When tetragonal RaEuCl$_{4}$ (P4/mmm) is calculated with r2SCAN+rVV10, the local magnetic moment on Eu is 6.91 Bohr magnetons. We ran r2SCAN+U shifted to the HSE06 gap on Cd2NiF6 (P42/mnm) and found that its photon energy at which the direct absorption coefficient reaches 1 μm⁻¹ is 5.97 eV, its calculated absorption onset relative to the band gap is 1.43 eV, its photon energy at which the direct absorption coefficient reaches 10 μm⁻¹ is 6.58 eV, its α$_{dir}$(589 nm) is 0.00 per μm and its photovoltaic efficiency limit of a 0.5 μm film from direct optical transitions is 0.0 %. We ran r2SCAN on Sr2MgIn (Cmcm) and found that its second-order elastic constant C$_{44}$ is 28.0 GPa, its second-order elastic constant C$_{55}$ is 9.3 GPa and its second-order elastic constant C$_{66}$ is 13.2 GPa. We ran r2SCAN on tetragonal Pd$_{6}$AuZn (P4/mmm) and found that its imaginary part of the dielectric constant due to interband transitions at 0.5 eV is 83, its imaginary part of the dielectric constant due to interband transitions at 0.75 eV is 43, its imaginary part of the dielectric constant due to interband transitions at 1 eV is 32, its imaginary part of the dielectric constant due to interband transitions at 1.25 eV is 28, its imaginary part of the dielectric constant due to interband transitions at 1.5 eV is 22 and its imaginary part of the dielectric constant due to interband transitions at 2 eV is 17. When tetragonal Sc$_{2}$NiAu (P4/mmm) is calculated with r2SCAN, the ω$_{p}$ is 6.31 eV, the RMS Fermi velocity is 6.25 ×10⁵ m/s, the ρλ is 7.97 ×10⁻¹⁶ Ω m², the lowest Drude plasma frequency is 6.28 eV, the highest plasma frequency ω$_{p}$ in any direction is 6.32 eV and the ρλ along the most favorable axis is 7.88 ×10⁻¹⁶ Ω m². We ran r2SCAN on Ca3RhSi3 (Cmcm) and found that its imaginary part of the dielectric constant due to interband transitions at 0.5 eV is 15, its imaginary part of the dielectric constant due to interband transitions at 0.75 eV is 17, its imaginary part of the dielectric constant due to interband transitions at 1 eV is 16, its imaginary part of the dielectric constant due to interband transitions at 1.25 eV is 17, its imaginary part of the dielectric constant due to interband transitions at 1.5 eV is 19 and its imaginary part of the dielectric constant due to interband transitions at 2 eV is 18. When monoclinic PdAg$_{3}$Zn$_{6}$ (P2$_{1}$/m) is calculated with r2SCAN, the closest Pd–Zn contact distance is 2.61 angstrom, the shortest Zn–Zn bond length is 2.66 angstrom and the closest Ag–Zn contact distance is 2.69 angstrom. When Pt6CuIn (P4/mmm) is calculated with r2SCAN, the ω$_{p}$ is 5.65 eV, the RMS Fermi velocity is 4.34 ×10⁵ m/s, the ρλ is 7.28 ×10⁻¹⁶ Ω m², the lowest Drude plasma frequency is 5.64 eV, the highest plasma frequency ω$_{p}$ in any direction is 5.67 eV and the ρλ along the most favorable axis is 7.26 ×10⁻¹⁶ Ω m². We ran r2SCAN on hexagonal Pt$_{2}$InBi (P$\bar{6}$m2) and found that its B$_{0}$ is 126 GPa. We ran r2SCAN+rVV10 shifted to the HSE06 gap on orthorhombic RaAg$_{2}$SnSe$_{4}$ (I222) and found that its static index of refraction (electronic only) is 2.60, its electronic part of the relative permittivity (ε$_{el}$) is 6.75, its index of refraction n for 589 nm light is 2.90, its long-wavelength refractive-index anisotropy is 0.180, its Δn(589 nm) is 0.266 and its photon energy at which the direct absorption coefficient reaches 1 μm⁻¹ is 2.26 eV. When orthorhombic Pd$_{3}$Bi$_{2}$Sb (Cmcm) is calculated with r2SCAN, the unscreened intraband plasma energy is 5.86 eV, the smallest principal value of unscreened ħω_p is 5.79 eV, the lowest-energy plasmon is 13.86 eV, the plasmonic quality factor −ε$_{1}$/ε$_{2}$ at 633 nm is 1.2, the solar absorptance α$_{s}$ (opaque) is 26 % and the daylight transmission at 10 nm thickness is 30 %. When rhombohedral GeNb$_{2}$O$_{6}$ (R3) is calculated with r2SCAN, the second-order elastic constant C$_{15}$ is 1.4 GPa.